Calculations on ZnMg₂O₃ (Immm) (+2% (010) biaxial strain, out-of-plane dimension fixed) with revPBE yield an energy relative to the unstrained cell of 8.026 meV/atom and a mean in-plane stress, positive in tension of 6.062 GPa.